First-principles data

[r2SCAN+rVV10] triclinic Re₄Xe₃O₁₀F₁₄ (P-1, no. 2): Re 5d PDOS per atom integrated over occupied states = 3.7, VBM-referenced center of mass of the occupied Re 5d partial DOS = -5.75 eV, Xe 5p PDOS per atom integrated over occupied states = 4.7, VBM-referenced center of mass of the occupied Xe 5p partial DOS = -2.89 eV, O 2p PDOS per atom integrated over occupied states = 4.5, VBM-referenced center of mass of the occupied O 2p partial DOS = -3.00 eV
[r2SCAN meta-GGA] monoclinic Ce₂NpTaN₆ (P2₁/c, no. 14): Np 5f PDOS per atom integrated over occupied states = 3.7, occupied Np 5f band centre relative to EF = -2.10 eV, Ta 5d PDOS per atom integrated over occupied states = 2.5, occupied Ta 5d band centre relative to EF = -4.31 eV, N 2p PDOS per atom integrated over occupied states = 3.8, occupied N 2p band centre relative to EF = -3.22 eV
[r2SCAN+rVV10] monoclinic Ra₂P₂S₆ (P2₁/c, no. 14): P 3p PDOS per atom integrated over occupied states = 3.0, S 3p PDOS per atom integrated over occupied states = 4.8, VBM-referenced center of mass of the occupied S 3p partial DOS = -1.83 eV
[r2SCAN meta-GGA] monoclinic Rb₂K₃NpO₆ (C2/m, no. 12): Rb 4p PDOS per atom integrated over occupied states = 5.9, VBM-referenced center of mass of the occupied Rb 4p partial DOS = -9.49 eV, K 3p PDOS per atom integrated over occupied states = 6.0, VBM-referenced center of mass of the occupied K 3p partial DOS = -12.54 eV, Np 6d PDOS per atom integrated over occupied states = 1.8, VBM-referenced center of mass of the occupied Np 6d partial DOS = -2.53 eV
[r2SCAN meta-GGA] tetragonal Sr₂RuAgN (P4/mmm, no. 123): Ru 4d PDOS per atom integrated over occupied states = 7.3, occupied Ru 4d band centre relative to EF = -1.85 eV, Ag 4d PDOS per atom integrated over occupied states = 9.9, occupied Ag 4d band centre relative to EF = -4.84 eV, N 2p PDOS per atom integrated over occupied states = 4.2, occupied N 2p band centre relative to EF = -4.26 eV
[r2SCAN+rVV10] C3H6AuIN2S (P21/c): H 1s PDOS per atom integrated over occupied states = 0.6, VBM-referenced center of mass of the occupied H 1s partial DOS = -7.03 eV, S 3p PDOS per atom integrated over occupied states = 4.3, VBM-referenced center of mass of the occupied S 3p partial DOS = -3.12 eV, I 5p PDOS per atom integrated over occupied states = 5.4, VBM-referenced center of mass of the occupied I 5p partial DOS = -1.71 eV
[r2SCAN+rVV10] Tl4TeS (C2/c): Tl 6s PDOS per atom integrated over occupied states = 1.7, VBM-referenced center of mass of the occupied Tl 6s partial DOS = -5.06 eV, Tl 6p PDOS per atom integrated over occupied states = 1.2, Te 5s PDOS per atom integrated over occupied states = 1.7, VBM-referenced center of mass of the occupied Te 5s partial DOS = -10.60 eV, Te 5p PDOS per atom integrated over occupied states = 4.3
[r2SCAN meta-GGA] AgNO3 (R3m): Ag 4d PDOS per atom integrated over occupied states = 9.9, VBM-referenced center of mass of the occupied Ag 4d partial DOS = -1.29 eV, N 2p PDOS per atom integrated over occupied states = 1.8, VBM-referenced center of mass of the occupied N 2p partial DOS = -8.54 eV, O 2p PDOS per atom integrated over occupied states = 4.5, VBM-referenced center of mass of the occupied O 2p partial DOS = -4.07 eV